DFT results

barium metatantalate (Fm-3m, #225)
functional: G₀W₀@r2SCAN
G₀W₀ conduction-band complexity factor: 2
G0W0 electron effective mass along the lightest direction: 0.44 m_0
electron effective mass m* from one-shot GW along the axis of largest mass: 0.44 m_0
assured G₀W₀ conduction-band complexity factor: 2
assured conduction-band density of states effective mass in the G0W0 approximation: 0.70 m_0

Ag$_{2}$HgSiTeS$_{3}$ (Cm, #8)
functional: G₀W₀@r2SCAN
G₀W₀ conduction-band complexity factor: 1
G0W0 electron effective mass along the lightest direction: 0.20 m_0
electron effective mass m* from one-shot GW along the axis of largest mass: 0.27 m_0
assured G₀W₀ conduction-band complexity factor: 1
assured conduction-band density of states effective mass in the G0W0 approximation: 0.22 m_0

cubic perovskite rubidium tantalate
functional: G₀W₀@r2SCAN
G₀W₀ conduction-band complexity factor: 2.1
G0W0 electron effective mass along the lightest direction: 0.47 m_0
electron effective mass m* from one-shot GW along the axis of largest mass: 0.47 m_0
assured G₀W₀ conduction-band complexity factor: 2.1
assured conduction-band density of states effective mass in the G0W0 approximation: 0.76 m_0

potassium bismuth tantalum oxide K$_{8}$Bi$_{3}$Ta$_{5}$O$_{24}$ (R3, #146)
functional: G₀W₀@r2SCAN
G₀W₀ conduction-band complexity factor: 1.9
G0W0 electron effective mass along the lightest direction: 0.50 m_0
electron effective mass m* from one-shot GW along the axis of largest mass: 10.19 m_0
assured G₀W₀ conduction-band complexity factor: 1.7
assured conduction-band density of states effective mass in the G0W0 approximation: 1.01 m_0

potassium niobium selenide KNbSe$_{2}$ (P6$_{3}$/mmc, #194)
functional: G₀W₀@r2SCAN
G₀W₀ conduction-band complexity factor: 7.9
G0W0 electron effective mass along the lightest direction: 0.55 m_0
electron effective mass m* from one-shot GW along the axis of largest mass: 1.17 m_0
assured G₀W₀ conduction-band complexity factor: 7.7
assured conduction-band density of states effective mass in the G0W0 approximation: 3.34 m_0

YPSe$_{4}$ (P-1, #2)
functional: G₀W₀@r2SCAN
G₀W₀ conduction-band complexity factor: 2.3
G0W0 electron effective mass along the lightest direction: 0.53 m_0
electron effective mass m* from one-shot GW along the axis of largest mass: 2.70 m_0
assured G₀W₀ conduction-band complexity factor: 2.3
assured conduction-band density of states effective mass in the G0W0 approximation: 1.39 m_0

potassium tantalum niobium oxide K$_{2}$TaNbO$_{6}$ (R3m, #160)
functional: G₀W₀@r2SCAN
G₀W₀ conduction-band complexity factor: 1.4
G0W0 electron effective mass along the lightest direction: 0.75 m_0
electron effective mass m* from one-shot GW along the axis of largest mass: 1.04 m_0
assured G₀W₀ conduction-band complexity factor: 1.4
assured conduction-band density of states effective mass in the G0W0 approximation: 1.18 m_0

thallium yttrium sulfide TlYS$_{4}$ (I4/mcm, #140)
functional: G₀W₀@r2SCAN
G₀W₀ conduction-band complexity factor: 8.3
G0W0 electron effective mass along the lightest direction: 0.39 m_0
electron effective mass m* from one-shot GW along the axis of largest mass: 1.91 m_0
assured G₀W₀ conduction-band complexity factor: 8.3
assured conduction-band density of states effective mass in the G0W0 approximation: 2.19 m_0

ScSbS3 (P21/m)
functional: G₀W₀@r2SCAN
G₀W₀ conduction-band complexity factor: 1.9
G0W0 electron effective mass along the lightest direction: 0.32 m_0
electron effective mass m* from one-shot GW along the axis of largest mass: 4.54 m_0
assured G₀W₀ conduction-band complexity factor: 1.9
assured conduction-band density of states effective mass in the G0W0 approximation: 1.12 m_0

WTeSe (P6$_{3}$mc, #186)
functional: G₀W₀@r2SCAN
G₀W₀ conduction-band complexity factor: 3.8
G0W0 electron effective mass along the lightest direction: 0.53 m_0
electron effective mass m* from one-shot GW along the axis of largest mass: 0.55 m_0
assured G₀W₀ conduction-band complexity factor: 3.8
assured conduction-band density of states effective mass in the G0W0 approximation: 1.30 m_0

PtSiS (Pca2$_{1}$, #29)
functional: G₀W₀@r2SCAN
G₀W₀ conduction-band complexity factor: 2.8
G0W0 electron effective mass along the lightest direction: 0.26 m_0
electron effective mass m* from one-shot GW along the axis of largest mass: 0.44 m_0
assured G₀W₀ conduction-band complexity factor: 2.8
assured conduction-band density of states effective mass in the G0W0 approximation: 0.62 m_0

potassium bismuth niobium oxide K$_{2}$BiNbO$_{6}$ (Fm-3m, #225)
functional: G₀W₀@r2SCAN
G₀W₀ conduction-band complexity factor: 2.9
G0W0 electron effective mass along the lightest direction: 0.27 m_0
electron effective mass m* from one-shot GW along the axis of largest mass: 0.27 m_0
assured G₀W₀ conduction-band complexity factor: 2.9
assured conduction-band density of states effective mass in the G0W0 approximation: 0.55 m_0